Calculated properties

monoclinic Ga₂V₂O₇ (C2/m) by SCAN+rVV10 (remark: doubtful: it includes the strain energy of another functional's geometry) → heat of formation -2.39 eV atom⁻¹
orthorhombic Ta₄Nb₅W (Amm2) by PET-MAD-S 1.6 (machine-learned potential) → heat of formation -0.02 eV atom⁻¹
orthorhombic Ti₂Co₃Al (Cmmm) by N12 (remark: doubtful: it includes the strain energy of another functional's geometry) → heat of formation -0.51 eV atom⁻¹
Hf3ZrNi4Ga2Sb2 (C2) by r2SCAN → heat of formation -0.75 eV atom⁻¹